DFT results

orthorhombic In6NSb5 (Pmm2, no. 25) by DFT-PBEsol => volume 30.6 Å³ per atom
tetragonal Sr2Zn3Ga4Pb (P-4m2, no. 115), uniaxial [110] strain of +1.6% by PET-MAD-S 1.6 (machine-learned potential) => energy relative to the unstrained cell 1.064 meV/atom, uniaxial stress, positive in tension 0.968 GPa
trigonal InAl5AsSb5 (P3m1, no. 156) by DFT-PBEsol => formation energy -0.13 eV per atom
trigonal NaMgSbI6 (P312, no. 149) by DFT (r2SCAN) => shear modulus (Hill average) 7.28 GPa, Young's modulus (Hill average) 18.91 GPa, elastic constant C11 31.69 GPa, elastic constant C12 13.51 GPa, elastic constant C13 8.79 GPa
MnCo (Pm-3m) by GW (G0W0@PBEsol) => density of states within about 0.2 eV of the Fermi level 0.838 states/eV per atom, spin polarisation near the Fermi level 91.83 %
tetragonal V2CoIrSi2 (P-4m2, no. 115), uniaxial [110] strain of -1% by HLE16 (remark: doubtful: the gap is so narrow that the bands may be crossed or inverted) => theoretical band gap 0.03 eV
tetragonal HfSi5N8 (I-4, no. 82) by G0W0+BSE => binding energy of the lowest direct exciton 0.411 eV, refractive index at 589 nm with excitons 2.331
tetragonal KIn3As2Se2 (P-4m2, no. 115) by PET-MAD-S 1.6 (machine-learned potential) => volume 31.8 Å³ per atom
rhombohedral Pd3Pt2Fe3 (R-3m, no. 166), in the Co3Pt2Fe3 lattice by DFT (r2SCAN) => mean distance to the nearest neighbour 2.468 Å, mean distance from the Pd site to its first shell of neighbours 2.696 Å
rhombohedral CsTmO2 (R-3m, no. 166), in the RbTmO2 lattice by AM05+U => magnetic moment 0.50 μB per atom
beta-lead(II) oxide by r²SCAN+rVV10 => theoretical band gap 2.40 eV; vs experimental value: band gap 2.8 eV (massicot (β), approximate value)
Nb6CuP2 (P-62m) by DFT-PBEsol => volume 15.6 Å³ per atom
rhombohedral YGaO3 (R3c, no. 161) by MACE-MPA-0 (machine-learned potential) => bulk modulus 122 GPa
Ta2RuCo3Ni2 (Cmmm) by DFT (r2SCAN) => formation energy -0.22 eV per atom
rhombohedral Ta3In2S6 (R32, no. 155) by OFR2 => density of states within about 0.4 eV of the Fermi level 0.266 states/eV per atom
Ti2Fe2Rh2ZnAl (P-4m2) by DFT (r2SCAN) (remark: doubtful) => magnetic moment 0.11 μB per atom
ScCo5 (P6/mmm) by DFT-PBEsol => formation energy -0.10 eV per atom
triclinic Zn3Hg3S5Se (P1, no. 1) by DFT (r2SCAN) => hole mass (harmonic mean over directions) 0.274 m_e
monoclinic Mg2Cd3ZnO6 (P2/m, no. 10), uniaxial [010] strain of -0.5% by DFT (r2SCAN) (remark: doubtful) => hole mass (harmonic mean over directions) 0.795 m_e
Ga2Al2SbAs3 (P3m1) by MACE-MPA-0 (machine-learned potential) => volume 25.1 Å³ per atom
Fe3Co2Mn (P-3m1) by WC => magnetic moment 2.19 μB per atom
rhombohedral Mo3Ru2Cu3 (R32, no. 155) by DFT-PBEsol => density of states within about 0.2 eV of the Fermi level 0.682 states/eV per atom, shear modulus (Hill average) 79.89 GPa, Young's modulus (Hill average) 215.0 GPa, elastic constant C11 359.4 GPa, elastic constant C12 166.1 GPa, elastic constant C13 182.7 GPa
rhombohedral Mg2Sc2Pt3 (R-3m, no. 166), +3% (0001) biaxial strain, out-of-plane dimension fixed by DFT (r2SCAN) => density of states within about 0.2 eV of the Fermi level 0.562 states/eV per atom, mean in-plane stress, positive in tension 6.888 GPa
tetragonal PbCdSe2 (I-42d, no. 122) by hybrid DFT (HSE06) => formation energy -0.55 eV per atom